With r²SCAN, we obtain for the (100) surface of Ta3Mo in C2/m (4.6 Å film) (remark: doubtful) an electronic density of states near the Fermi level (within about 0.2 eV) of 1.329 states/eV per atom.
Calculations on Sb substituting for Sn in IrSn2 in Fm-3m (1 in 16) with r²SCAN yield a lattice constant a of 6.369 angstrom, a doped-site bond distance d_avg, averaged over the 4 nearest neighbours of 2.736 angstrom and a relative change in volume per atom of 0.328 %.
With TM, we obtain for Nb substituting for Hf (next to 12 Al, 1 Hf and 3 Ti) in Hf3TiAl8 in R3m (1 in 12) (remark: doubtful: it includes the strain energy of another functional's geometry) a substitution energy E_sub of 0.55 eV.
With PET-OMat-S+D3(BJ) (machine-learned potential), we obtain for Sb incorporated on the Sn sublattice (Sb_{Sn}) in ZrTi₂SnS₈ in No. 10 (1 in 4) a substitution energy E_sub of 0.68 eV.
With PET-OMat-S (machine-learned potential), we obtain for a V₄W(101̄1) slab in No. 166 (10.6 Å film) a surface formation energy of 2.71 J/m2.
Calculations on the (100) surface of HgS in Pmn21 (3.8 Å film) with HSEsol yield a calculated bandgap of 1.87 eV. When bulk HgS (α (trigonal)) is measured, the band gap is 2.0 eV.
With BEEF-vdW, we obtain for a La₃RhNi₂Sn₃(101̄0) slab in No. 189 (19.2 Å film) a calculated bandgap of 0.00 eV.
With r²SCAN, we obtain for a BaSr₂Cu(112̄0) slab in No. 166 (10.9 Å film) an electronic density of states near the Fermi level (within about 0.2 eV) of 1.286 states/eV per atom.